First-principles data

## LaAu2Si (space group Cmcm), 197Au Mössbauer spectrum
DFT (r2SCAN) results
quadrupole splitting (Au): -1.40 mm/s
field gradient Vzz (Au): -12.7 ×10²¹ V/m²
field gradient's asymmetry (Au): 0.51

## P63/m Si3N4(0001) on P63mc ZnS(0001)A [4H polytype]
r2SCAN+rVV10 results
work of separation: 1.84 J/m²
shortest distance across: 1.92 Å
interface dipole: 1.89 eV